## InAl7N8 (Cm), Si on Al's site, an ordered alloy, on the 4b site with 4 N neighbours at a mean 1.89 Å
HSE06 + a hydrogenic model with r2SCAN's band mass results
remark: the host's gap may be too narrow; this method missed its lab check
transition level above valence band (+1/0): 4.50 eV
transition level below conduction band (+1/0): 0.05 eV

## β-silicon nitride (No. 176), Si self-interstitial, spin magnetic moments of 1 and 0 μB in charge states +3 and +2, respectively, metastable in charge state +2
HISS results
remark: this method missed its lab check
transition level above valence band (+3/+2): 0.79 eV
transition level below conduction band (+3/+2): 5.84 eV

## 4H-silicon carbide (No. 186), vacancy–O defect pair (V_C–O_C), lowest formation energy configuration for each q
HSE06 results
remark: not checked against measurements
transition level above valence band (+1/0): 1.77 eV
pressure coefficient of the transition level's height above the valence band (+1/0): 4 meV/GPa
pressure coefficient of the transition level's depth below the conduction band (+1/0): -2 meV/GPa

## 2H-tungsten diselenide, F interstitial
r2SCAN+rVV10 with HSE06 band edges + a hydrogenic model with r2SCAN's band mass results
remark: a lower state may be missing
transition level above valence band (0/-1): 0.09 eV
transition level below conduction band (0/-1): 1.41 eV

## C (Fd-3m), Mo on C's site, net spin 0 μB at charge +2 and 1 μB at charge +1
DD-r2SCAN results
transition level above valence band (+2/+1): 0.14 eV
transition level below conduction band (+2/+1): 5.44 eV

## wurtzite GaN (P63mc), Cu on Ga's site, net spin 3 μB at charge +1 and 2 μB at charge 0
HSE06 results
transition level above valence band (+1/0): 0.30 eV
transition level below conduction band (+1/0): 2.91 eV

## polar orthorhombic zirconia, Mn interstitial
HSE06 results
remark: a lower state may be missing; less sure for a partly filled d or f shell; the host's gap may be too narrow; this method missed its lab check
transition level above valence band (+4/+3): 2.00 eV
transition level below conduction band (+4/+3): 3.53 eV
transition level above valence band (+3/+2): 2.56 eV
transition level below conduction band (+3/+2): 2.97 eV
transition level above valence band (+2/+1): 3.79 eV
transition level below conduction band (+2/+1): 1.73 eV

## Al interstitial in a-Al2SiO5, ensemble mean over amorphous models, lowest-energy site in each
r2SCAN results
remark: not checked against measurements; a learned potential made the glass
transition level above valence band (+1/0): 3.87 eV

## Mo-substitutional Cu in freestanding ML 2H-MoSe2
HSE06 results
remark: the defect holds the carrier little better than the perfect sheet does; such values missed their lab check
transition level above valence band (-1/-2): 2.09 eV
transition level below conduction band (-1/-2): -0.11 eV
transition level relative to the vacuum level (-1/-2): -3.63 eV

## interstitial Ge atom in amorphous hydrogenated silicon nitride, a-SiN:H, containing 20 at.% H, ensemble mean over amorphous models, lowest-energy site in each
HSE06 on r2SCAN geometries results
remark: not checked against measurements; the glass is a bond-switching model; the guest binds to a flaw of the glass in some cells
transition level above valence band (+2/0): 1.92 eV

## interstitial vanadium inside the layer in free-standing monolayer 2H-MoTe2
HSE06 results
remark: the defect holds the carrier little better than the perfect sheet does; such values missed their lab check
transition level above valence band (0/-1): 1.44 eV
transition level below conduction band (0/-1): 0.13 eV
transition level relative to the vacuum level (0/-1): -3.78 eV
transition level above valence band (-1/-2): 1.87 eV
transition level below conduction band (-1/-2): -0.30 eV
transition level relative to the vacuum level (-1/-2): -3.35 eV

## ceria (CeO2) (Fm-3m), interstitial Cu
DD-RSH-CAM results
remark: a lower state may be missing; less sure for a partly filled d or f shell; r2SCAN misplaces the host's 4f levels; this method missed its lab check
transition level above valence band (+2/+1): 2.62 eV
transition level below conduction band (+2/+1): 2.52 eV